Q: What does HISS give for In_Si near the a-SiO2/a-InGaZnO4 interface (0.2 Å from interface 1 in a-SiO2, coordinated by 4 O) (remark: one site in one model; shallow levels aren't counted; a charge may be bound only by the small cell)?
A: The stable charge state at the VBM of amorphous InGaZnO4 is 1 e and the q at EF = E_CBM of amorphous InGaZnO4 is -1 e.

Task: estimate the HISS result for substitutional carbon (C_O) with additional fluorine near the a-Al2O3/a-InGaZnO4 heterointerface (6.3 Å into the a-InGaZnO4 from interface 2) (remark: one site in one model; shallow levels aren't counted; includes a wider rearrangement of the stack; its depth differs with its charge).
Answer: stable charge state at the VBM of amorphous InGaZnO4 5 e